Calculated properties

* (100)-oriented Sr2Ir2Si surface (space group C2/c), 9.6 Å film: DFT (LDA) work function Φ 2.96 eV
* Nb5W4Mo (space group P4/mmm), (110) surface, 6.8 Å film: vdW-DF2 work function Φ 4.85 eV
* (110)-oriented Au5Zn4Ge surface (space group P4/mmm), 9.1 Å film: DFT-HSE06 work function Φ 4.74 eV
* (001)-oriented CaIn3Bi2 surface (space group C2/c), 13.2 Å film: DFT-HSE06 work function Φ 3.96 eV
* ZrCu2Si2 (space group I4/mmm), (100) surface, 5.6 Å film: DFT-HSE06 (remark: doubtful) work function Φ 4.50 eV
* (001)-oriented V11Ru surface (space group Immm), 18.7 Å film: SOGGA work function Φ 4.80 eV
* TiRu3Al2, (010) film, about 13 Å thick ({110} on the underlying cubic axes): DFT-PBEsol work function Φ 4.76 eV
* (100)-oriented Sn2HgBi2 surface (space group P-1), 8.8 Å film: DFT-HSE06 work function Φ 4.30 eV
* RhCo2Pt (space group I-4m2), (100) surface, 3.7 Å film: optB88-vdW work function Φ 4.91 eV
* IrRh4 (space group I4/m), (110) surface, 12.7 Å film: DFT-r2SCAN work function Φ 4.57 eV
* (010)-oriented RuBiSb surface (space group P21/c), 10.2 Å film: SCAN+rVV10 work function Φ 4.66 eV
* (001)-oriented Pd4Ag surface (space group Immm), 13.8 Å film: DFT-HSE06 work function Φ 5.09 eV